When SnO (space group Pmn21) is calculated with SevenNet-0 (machine-learned potential) (remark: doubtful: it includes the strain energy of another functional's geometry), the energy relative to the Cmce structure is -36.19 meV/atom.
We ran r²SCAN+rVV10 on ZrTe2 (zirconium(IV) telluride) (space group Pa-3) and found that its energy relative to the Cmce structure is 280.7 meV/atom.
We ran DFT-r2SCAN on rutile-type silicon(IV) oxide (remark: doubtful: it includes the strain energy of another functional's geometry) and found that its energy relative to the Cmce structure is 121.5 meV/atom.
When bcc elemental bismuth is calculated with PBE+D3(BJ) (remark: doubtful: it includes the strain energy of another functional's geometry), the energy relative to the Cmce structure is 41.82 meV/atom.
When Ga (space group I-43d) is calculated with DFT-PBE (remark: doubtful: it includes the strain energy of another functional's geometry), the energy relative to the Cmce structure is 29.77 meV/atom.